Calculated properties

We ran HSE06 + SOC on the interface of GaAs$_{0.875}$Sb$_{0.125}$ with InAs, pseudomorphic on InP(001) and found that its conduction-band edge of InAs above that of GaAs$_{0.875}$Sb$_{0.125}$ is -0.352 eV, its valence-band edge of GaAs$_{0.875}$Sb$_{0.125}$ above that of InAs is 0.102 eV, its calculated band gap E$_g$ of GaAs$_{0.875}$Sb$_{0.125}$ is 0.569 eV and its calculated band gap E$_g$ of InAs is 0.319 eV.
When a cubic ZrB$_{12}$(110)/rhombohedral LaAlO$_3$(11$\bar{2}$0) stack is calculated with r²SCAN+rVV10 with HSE06 band edges (remark: this method failed a lab check: a barrier's change between two metals on one substrate), the E$_c$ − E$_F$ at the interface is 1.32 eV and the E$_F$ − E$_v$ at the interface is 3.93 eV.
We ran r²SCAN+rVV10 on α-Li$_3$N(10$\bar{1}$0) with a tetragonal TiSb$_2$(101) overlayer (remark: this method failed a lab check: work of separation) and found that its ideal work of separation (W$_{sep}$) is 0.99 J m-2.
We ran r²SCAN with HSE06 band edges on the interface between crystalline TaZrN$_2$ and HfSiO$_4$ (remark: a learned potential made the glass; doubtful) and found that its E$_F$ − E$_v$ at the interface is 4.236 eV.